Calculated properties

crystal; space group; system; theory; result
Heusler Ni2TiGa (110) surface; -; Ni2TiGa-terminated, with Ni2TiGa beneath; r2SCAN; "shift of the outer Ni atoms toward the vacuum, relative to the slab midplane -0.13 Å; shift of the outer Ti atoms toward the vacuum, relative to the slab midplane 0.04 Å; shift of the outer Ga atoms toward the vacuum, relative to the slab midplane 0.03 Å"
AgBiP2S6; P-1; (01-1) surface, ending in S over S and 2 S; r2SCAN+rVV10; shift of the outer S atoms toward the vacuum, relative to the slab midplane -0.01 Å
BaMgSi (001) surface; P4/nmm; Ba-terminated, with Si beneath; r2SCAN; shift of the outer Ba atoms toward the vacuum, relative to the slab midplane -0.01 Å
CaRh2Ge2; I4/mmm; (101) surface, ending in half a plane of Ca over Rh; r2SCAN; shift of the outer Ca atoms toward the vacuum, relative to the slab midplane -0.26 Å